Crystal & Symmetry & System & Method & Calculated band-gap energy [eV] \\
\hline
ordered W2Ga0.5Al0.5C & P-6m2 & [0001] axis strained uniaxially by -0.5% & SCAN & 0.00 \\